1. AgScSe₂ (space group #227), temperature: 300, bands: hse06, carriers: holes, doping: 19: phonons at Γ and the response to a field (r²SCAN) εs (AMSET input) 28.5, effective polar phonon energy 25 meV